{"compound": "Ir(111) surface with a 1/4 ML (2×2) oxygen overlayer in fcc hollow sites", "system": "surface Ir atom (bonded to 9 Ir, and to C of the adsorbate; 1.1 Å below the adsorbate-free surface's top heavy atom) beside intact adsorbed CF, coverage 0.98 per nm²", "method": "PBEsol ΔSCF on r2SCAN+rVV10 geometries", "remark": "its lab check passed, but had no case like this; at best metastable, as a reacted form is lower; a bond of the surface opens", "E_B(Ir 4f7/2) (E_F = 0, calibrated to one experimental line) [eV]": 60.59, "E_B(Ir 4f7/2) − E_B(substrate Ir 4f7/2) [eV]": -0.21}